DFT results

r2SCAN+rVV10 run on alpha-cristobalite SiO2 (101) surface, single silanol coverage 4.9 /nm², reaction O-AlMe(OiPr)* + NH3 → O-Al(NH2)(OiPr)* + CH4 (co-reactant's ligand exchange; following O-H* + AlMe2(OiPr) → O-AlMe(OiPr)* + CH4; the grafted Al is bonded to one O and one OH of the surface), slab model with a 1.63 nm² lateral cell (remark: not checked against measurements) finished: adsorption energy before reaction (negative if bound) = -0.85 eV, reaction energy (from the separated reactants to the separated products) = -0.73 eV, reaction energy (from the separated reactants to the separated products, at the best site found) = -0.95 eV, reaction energy (from the separated reactants to the adsorbed products, before desorption) = -0.90 eV, desorption energy of the gaseous product = 0.16 eV
B2GP-PLYP-D3(BJ)//ωB97X-D3(BJ) run on dissociation of SiClBrI2 into SiClI2 and Br in the gas phase (remark: not checked against measurements) finished: bond dissociation energy at 0 K = 3.63 eV
DD-PBE0 run on O at an interstitial site in amorphous In-Ga-Zn oxide (In:Ga:Zn = 3:2:1 at. ratio), at a site where it rests at charge 0 as a peroxide ion, with O bonded to In at 2.15 Å, Zn at 2.17 Å, In at 2.55 Å, and O bonded to Ga at 1.88 Å, Zn at 2.19 Å, Fermi level at the conduction band minimum, against ½O2 (remark: a learned potential made the glass; not checked against measurements, and a related check on crystals missed; a single hole may be bound too weakly; one site in one model) finished: formation energy (charge -1) = -0.02 eV
ωB97M-V//r2SCAN+rVV10 run on MeOH adsorbed on bare hexagonal La2O3(0001), coverage 0.83 per nm², reacted: split into CH3O (on La) and H (on La and O), 1 O-H bond opened (remark: other products may be lower) finished: reactive adsorption energy from the gas (negative if exothermic) = -0.91 eV